{"compound": "amorphous Si3N4 with 4.3 NH2 and 4.3 NH per nm² versus amorphous SiO2 with 4.1 OH per nm²", "system": "initial uptake of bis(acetylacetonato)dicarbonylruthenium with no inhibitor, precursor at 10 Pa", "method": "transition-state theory on rev-vdW-DF2//r2SCAN+rVV10 (no better than guessing on published processes)", "remark": "this method missed its lab check on sticking probabilities; first steps on ideal surfaces, not a film's selectivity; one patch of a glass that a learned potential made; the slab has a lower form; this approach missed its lab check on selectivity; uptake on Si3N4 may be too low; uptake on SiO2 is rough", "log10 of the uptake selectivity for Si₃N₄ over SiO₂ (ratio of rates) at 250 °C": -1.0, "log10 of the uptake selectivity for Si₃N₄ over SiO₂ (ratio of rates) at 350 °C": -1.6}